Q: What does r²SCAN+rVV10 give for cubic HfN(100)/orthorhombic BaCl2(100) (remark: this method failed a lab check: work of separation)?
A: The W_sep is 0.71 J/m².